Simulation summary

vdW-DF3-opt1 run on Sc3Ir2In intermetallic [P4/mmm] finished: density of states N(E) averaged over approximately EF ± 0.2 eV = 0.416 states/eV per atom
optB88-vdW run on Sc6O [P-31m] finished: density of states N(E) averaged over approximately EF ± 0.2 eV = 1.499 states/eV per atom
r²SCAN run on Zr2TiAu intermetallic [P4/mmm], -0.8% biaxial strain parallel to (100) finished: density of states N(E) averaged over approximately EF ± 0.2 eV = 0.857 states/eV per atom, mean Fermi velocity ⟨vF⟩ = 2.684 10⁵ m/s, elastic strain energy = 1.543 meV per atom, mean in-plane normal stress in the tension-positive convention = -1.493 GPa
GGA-PBEsol run on L10 ZnPt finished: density of states N(E) averaged over approximately EF ± 0.2 eV = 0.222 states/eV per atom, mean Fermi velocity ⟨vF⟩ = 10.98 10⁵ m/s